Compound; Symmetry; Case; Method; Result
VMoC; Pna21, no. 33; -; r²SCAN; "theoretical density 7.58 g cm⁻³; decomposition energy (negative if stable) 50 meV per atom; cohesive energy (E_coh) 6.35 eV per atom; total DOS at the Fermi energy 0.55 per eV per atom"
La2AlWN5; P4/nmm; -; r²SCAN; "theoretical density 6.96 g cm⁻³; decomposition energy (negative if stable) 309 meV per atom; cohesive energy (E_coh) 5.97 eV per atom"
YAl4N5; R3m, no. 160; -; r²SCAN; "theoretical density 3.86 g cm⁻³; decomposition energy (negative if stable) 178 meV per atom; cohesive energy (E_coh) 5.76 eV per atom"
NbVSe4; P-6m2, no. 187; -; r2SCAN+rVV10; cell volume per atom 21.5 A^3/atom
thallium(I) sulfide (Tl2S); P63/mmc, no. 194; -; r2SCAN+rVV10; compression modulus 19 GPa
PrTh3; Pm-3m, no. 221; -; r²SCAN; "theoretical density 10.55 g cm⁻³; decomposition energy (negative if stable) 69 meV per atom; total DOS at the Fermi energy 1.24 per eV per atom"
Sc2GaVN2; P63/mmc; (10-10) surface; r²SCAN; E_surf 1.44 J/m²
W4B; P-4m2, no. 115; -; r²SCAN; theoretical Eg 0.00 eV